First-principles data

Calculations on a W atom (bonded to 1 H at 1.85 Å and 10 W at 2.74 to 3.23 Å; bonded to the added H; 3.1 Å into the electrode from the electrode's outer plane that the polarization points away from) at interstitial H (3.0 Å into the electrode from the electrode's outer plane that the polarization points towards) in a stack of orthorhombic Hf0.5Zr0.5O2 MIM structure with W(001) electrodes with LAK ΔSCF on r²SCAN geometries (remark: atoms' shifts narrowly missed their lab check; one small model of the interface) yield a core-level W 4f binding-energy shift (relative to the same atom without the defect) of 0.15 eV.